Calculated properties

α-cristobalite SiO2(101) slab bearing 4.9 single silanols (≡Si-OH) per square nanometer of surface, band of the antisymmetric Si-O stretch of O bonded to C and Si (mixed with the skeletal bend at Si bonded to C and three O; one mode per cell) at the reacting site after the step O-H* + SiPh(OMe)3 → O-SiPh(OMe)2* + MeOH, 1.6 nm² per periodic cell by r2SCAN+rVV10 (remark: such values missed their lab check in r2SCAN+rVV10; the product may have lower forms) → vibrational frequency in the harmonic approximation 807 cm^-1
hydrogen-terminated silicon (111) with one hydrogen atom on every surface atom, band of the bend of SiH bonded to three Si (mixed with the symmetric Si-C stretch of CH3 bonded to Si; 9 modes per cell) at the reacting site after the step Si-H* + SiMe3(NMe2) → Si-SiMe3* + HNMe2, 1.2 nm² per periodic cell by rev-vdW-DF2 (remark: the product may have lower forms) → intensity-weighted centroid of the harmonic frequencies 612 cm^-1